Calculated properties

r2SCAN+rVV10 run on tetragonal PrSF(001)/tetragonal BaCu₂O₂(001) interface finished: work per unit area to separate the interface into two free surfaces = 1.22 J/m^2, shortest distance across the interface = 2.17 Å, dipole-induced potential shift at the interface = 2.63 eV
r2SCAN+rVV10 run on Pd(001)/baddeleyite-structured HfO₂(001) (remark: this method failed a lab check: a work of adhesion's change between two substrates) finished: reversible work per unit area to separate the interface into two free surfaces = 1.48 J/m^2, work of adhesion Wad (at most 2γ_metal) = 1.48 J/m^2, Young contact angle θY = 107 deg
r2SCAN+rVV10 run on trigonal PtTe₂(0001)/cubic CdO(100) interface (remark: this method failed a lab check: work of separation) finished: work per unit area to separate the interface into two free surfaces = 0.61 J/m^2
r2SCAN+rVV10 run on cubic Ni(100)/cubic NaCl(100) interface (remark: this method failed a lab check: work of separation) finished: work per unit area to separate the interface into two free surfaces = 0.52 J/m^2
r2SCAN+rVV10 run on Pmn21 WTe2(001) on Fm-3m Au(111) finished: work per unit area to separate the interface into two free surfaces = 0.79 J/m^2, shortest distance across the interface = 2.74 Å, contact potential difference = -0.54 eV
r2SCAN+rVV10 run on tetragonal AgGaSe₂(101)/tetragonal GeO₂(110) interface finished: work per unit area to separate the interface into two free surfaces = 0.81 J/m^2, shortest distance across the interface = 1.95 Å, dipole-induced potential shift at the interface = -0.47 eV
r2SCAN+rVV10 run on Pt(111)/CeO₂(110) (remark: this method failed a lab check: a work of adhesion's change between two substrates) finished: reversible work per unit area to separate the interface into two free surfaces = 1.27 J/m^2, work of adhesion Wad (at most 2γ_metal) = 1.27 J/m^2, Young contact angle θY = 113 deg
r2SCAN+rVV10 run on tetragonal MgF₂(100)/orthorhombic BaTiO₃(100) interface finished: work per unit area to separate the interface into two free surfaces = 0.65 J/m^2, shortest distance across the interface = 1.96 Å, dipole-induced potential shift at the interface = 0.64 eV
r2SCAN+rVV10 run on Cr(110) on Ta2Si(101) (CuAl2 structure) finished: reversible work per unit area to separate the interface into two free surfaces = 4.54 J/m^2, work of adhesion Wad (at most 2γ_metal) = 4.54 J/m^2, Young contact angle θY = 63 deg, film–substrate separation = 1.98 Å
r2SCAN+rVV10 run on orthorhombic GdGaO₃(001)/rhombohedral Ba₃V₂O₈(011̄2) interface finished: work per unit area to separate the interface into two free surfaces = 1.46 J/m^2, shortest distance across the interface = 2.29 Å, dipole-induced potential shift at the interface = 1.20 eV
r2SCAN+rVV10 run on cubic ZnTe(110)/cubic AlAs(100) interface finished: work per unit area to separate the interface into two free surfaces = 0.84 J/m^2, shortest distance across the interface = 2.32 Å, dipole-induced potential shift at the interface = -1.17 eV
r2SCAN+rVV10 run on Sr(111)/Nb₂C(0001) finished: reversible work per unit area to separate the interface into two free surfaces = 2.01 J/m^2, work of adhesion Wad (at most 2γ_metal) = 0.86 J/m^2, Young contact angle θY = 0 deg, film–substrate separation = 3.00 Å
r2SCAN+rVV10 run on cubic ErSb(100)/cubic RbGeI₃(110) interface (remark: this method failed a lab check: work of separation) finished: work per unit area to separate the interface into two free surfaces = 0.39 J/m^2
r2SCAN+rVV10 run on I-4 Hg2GeSe4(001) on R-3m Ba3As2O8(01-15) finished: work per unit area to separate the interface into two free surfaces = 0.44 J/m^2, shortest distance across the interface = 2.38 Å, dipole-induced potential shift at the interface = 0.26 eV
r2SCAN+rVV10 run on tetragonal InGaP₂(100) [zincblende (110)]/tetragonal CuGaSe₂(110) interface finished: reversible work per unit area to separate the interface into two free surfaces = 1.49 J/m^2, minimum film–substrate interatomic distance = 2.21 Å, dipole-induced energy shift at the interface = 0.07 eV
r2SCAN+rVV10 run on tetragonal SnO₂(100)/orthorhombic Ta₃N₅(001) interface finished: work per unit area to separate the interface into two free surfaces = 1.05 J/m^2, shortest distance across the interface = 2.06 Å, dipole-induced potential shift at the interface = 0.86 eV
r2SCAN+rVV10 run on monoclinic Al₂O₃(100)/monoclinic HfSe₃(001) interface finished: work per unit area to separate the interface into two free surfaces = 0.35 J/m^2, shortest distance across the interface = 3.24 Å, dipole-induced potential shift at the interface = 0.24 eV
r2SCAN+rVV10 run on rhombohedral Ni₃S₂(101̄1)/cubic ZrW₂(111) interface finished: work per unit area to separate the interface into two free surfaces = 3.78 J/m^2, shortest distance across the interface = 2.37 Å, contact potential difference = -0.26 eV
r2SCAN+rVV10 run on cubic Nb₃Pt(111)/hexagonal Dy(0001) interface finished: work per unit area to separate the interface into two free surfaces = 3.69 J/m^2, shortest distance across the interface = 2.74 Å, contact potential difference = 0.67 eV
r2SCAN+rVV10 run on cubic ScRh₃(110)/orthorhombic ScAlN₂(110) [wurtzite (10-10)] interface (remark: this method failed a lab check: work of separation) finished: work per unit area to separate the interface into two free surfaces = 2.81 J/m^2
r2SCAN+rVV10 run on cubic LaZn(100)/cubic SnF₃(100) interface (remark: this method failed a lab check: work of separation) finished: work per unit area to separate the interface into two free surfaces = 4.33 J/m^2
r2SCAN+rVV10 run on TiN(001)/Y₂Si₂O₇(111) (remark: this method failed a lab check: a work of adhesion's change between two substrates) finished: reversible work per unit area to separate the interface into two free surfaces = 1.25 J/m^2, work of adhesion Wad (at most 2γ_metal) = 1.25 J/m^2, Young contact angle θY = 107 deg
r2SCAN+rVV10 run on TiSi₂(010) (Fddd)/rhombohedral YOF(0001) interface (remark: this method failed a lab check: work of separation) finished: work per unit area to separate the interface into two free surfaces = 0.58 J/m^2
r2SCAN+rVV10 run on tetragonal AgGaTe₂(110)/tetragonal ZrSiO₄(110) interface finished: work per unit area to separate the interface into two free surfaces = 0.40 J/m^2, shortest distance across the interface = 1.99 Å, dipole-induced potential shift at the interface = 0.11 eV